When an O atom (bonded to 1 In, 1 Ga and 1 Zn; 2.99 Å from the defect) at interstitial H (charge +1; as a hydroxyl; nearest metals Ga at 2.3 Å, Zn at 2.4 Å, Ga at 2.5 Å, Ga at 2.9 Å and In at 3.3 Å) in amorphous 2:1:2 indium-gallium-zinc oxide is calculated with LAK on r2SCAN geometries (remark: such values missed their lab check; a learned potential made the glass; includes a lasting rearrangement of the glass; the sign means little, as η is near 1), the C_Q(¹⁷O) is -2.92 MHz.